Simulation summary

monoclinic Hg2CdSTe2 in Cm
functional: DFT (PBEsol)
lowest optical phonon at the zone centre (negative if imaginary): 22.47 cm⁻¹